Computed values

surface reaction Al(C2H5)3* + RuCl2(CO)3* ⟶ Al(C2H5)3Cl* + RuCl(CO)3* on the Al/Ru-terminated RuAl(110) slab | optB88-vdW//rev-vdW-DF2 (remark: this method puts whole depositions too far uphill; a bond is so stretched that an adsorbate may be little more than its pieces) | surface reaction energy ΔE, each adsorbate in its own cell: 0.15 eV